First-principles data

tetragonal TaMoC2 [P4/mmm] | PET-OMat-S (machine-learned potential) | arithmetic mean of the Voigt and Reuss shear moduli 162.1 GPa | Hill Young's modulus EH 416.7 GPa | elastic modulus C11 538.0 GPa | elastic modulus C12 264.4 GPa | elastic modulus C13 168.6 GPa | elastic modulus C33 630.4 GPa
orthorhombic Sn4SSe2Te [Pmmm] | PBEsol | arithmetic mean of the Voigt and Reuss shear moduli 24.97 GPa | Hill Young's modulus EH 65.10 GPa | VRH Poisson's ratio 0.304 | speed of sound (longitudinal, polycrystalline) 3.793 km s⁻¹ | transverse elastic wave velocity in the polycrystal 2.014 km s⁻¹ | θD from elastic constants 224.1 K